Calculated properties

Q: What does DFT-r2SCAN give for a neutral Ti antisite on the Ni site (Ti(Ni)) in Ti3MoNi2 (space group P4/mmm) (supercell size: 24 atoms, reference: pure elements)?
A: The formation energy is 1.19 eV.